| crystal | case | theory | remark | mean doping-induced bond-vector change in cation layer 1 from the dopant-side face [angstrom] | mean doping-induced bond-vector change in cation layer 2 from the dopant-side face [angstrom] | mean doping-induced bond-vector change in cation layer 3 from the dopant-side face [angstrom] | mean doping-induced bond-vector change in cation layer 4 from the dopant-side face [angstrom] | mean doping-induced bond-vector change in cation layer 5 from the dopant-side face [angstrom] | mean doping-induced bond-vector change in cation layer 6 from the dopant-side face [angstrom] |
|---|---|---|---|---|---|---|---|---|---|
| substrate-free HfO₂ film 6 cation layers thick, cut parallel to the (001) plane of the monoclinic P21/c crystal | 2×1 cell, bare, 2 N on O sites and 1 O vacancy per 53 Å² cell, dopants in the second cation layer | r²SCAN+rVV10 | not checked against measurements | 0.12 | 0.33 | 0.20 | 0.04 | 0.02 | 0.01 |